| formula | space group | system | theory | remark | result |
|---|---|---|---|---|---|
| metal-ferroelectric-metal stack of (001)-oriented P4mm BaTiO3 and Pt(001) electrodes at zero bias | - | 17 cation monolayers, BaO terminal planes, fcc Pt electrodes at the film's in-plane lattice, atomically sharp monodomain model, top-interface terminating cations all swapped for Sr, P↑ (toward the top interface) | PBEsol on r2SCAN+rVV10 geometries | not checked against measurements | electric field across the film thickness (negative when opposing the polarisation) -0.4 MV/cm |
| ferroelectric orthorhombic HfO2 | - | F-for-O substitution next to a Si-for-Hf substitution, charge +1, at a 3-fold site of O, C1 symmetry, local vibrational mode: the 2nd highest of 3, mainly a stretch of O-Si | r2SCAN meta-GGA | its lab check passed, but had no case like this | isotopic shift Δν in the harmonic approximation (³⁰Si relative to ²⁸Si at the Si atom of the defect) -11.3 1/cm; harmonic wavenumber shift Δν for ¹⁸O-for-¹⁶O substitution at one oxygen atom 1.63 Å from the defect's silicon -21.4 1/cm |
| wurtzite AlN | P63mc, #186 | Sr-for-Al substitution, charge +2, spin 3/2, about Cs symmetry, nucleus: Al with 4 N at 1.84 to 1.91 Å, 1.91 Å from the atom with the most spin, mean of 4 alike | PBEsol on HSE06 geometries | the ground state is unsure; the sign means little, as η is near 1 | quadrupole coupling constant CQ(²⁷Al) -5.68 MHz |
| zircon-type ZrSiO4 | - | F-for-O substitution next to a N-for-O substitution, charge -1, spin 1/2, about Cs symmetry, nucleus: Zr with 7 O at 2.15 to 2.32 Å and 1 F at 2.26 Å, with the most spin | HSE06 hybrid DFT | hardly checked against measurements for such a metal; this charge is never the stable one; the orbital term is left out, and may be large; the isotropic part lacks core polarization | ⁹¹Zr dipolar hyperfine term T (A∥ = a_iso + 2T) 27.8 MHz |
| near-interface arsenic vacancy in the Al2O3/Ga-terminated GaAs(001) stack | - | interface 1 (Al2O3 on the upper cation-terminated (001) face of GaAs), 1.7 Å into GaAs, bonded to 4 Ga | HISS | one site in one model; a metastable level in HSE06; the defect moves or rebonds away from this site; includes a wider rearrangement of the stack; a lower state of another sort isn't counted; not converged with the cell's size; the same calculation in HSE06 missed its lab check | trap energy ET − EV for the +1/0 transition, with respect to the GaAs valence band 1.10 eV |
| Si-I | - | substitutional Zn dopant next to the C interstitial, N↑ − N↓ equivalent to 0 μB at q = 0 and 1 μB at q = -1, higher-lying local minimum at q = 0 | HISS | the same atoms are lower as another defect; such values missed their lab check | PL FWHM (0 K, electron capture, initial charge 0) 0.12 eV; emission FWHM at 0 K for hole capture in charge state -1 0.11 eV |
| AlF2 adsorbed on Al-terminated Al3Ta(110) precovered with 8.6 C per nm² | - | 1.4 nm² cell | rev-vdW-DF2 | the surface itself rearranges; the layer rearranges into a lower form than its reference; the layer has a lower arrangement that the search missed; may include a further rebuilding of the surface | shortest Al_ads–Al_surf distance 2.68 Å; shortest interfacial Al–Ta bond, adsorbate Al to surface Ta 2.68 Å; shortest interfacial F–Al bond, adsorbate F to surface Al 1.86 Å; Al-F bond length of the adsorbed species 1.87 Å |
| surface decomposition of CHCHN* to C2H2* + N* on the Al termination of NiAl(100) | - | - | optB88-vdW//rev-vdW-DF2 | not checked against measurements | ΔE_rxn (species adsorbed separately) -0.30 eV |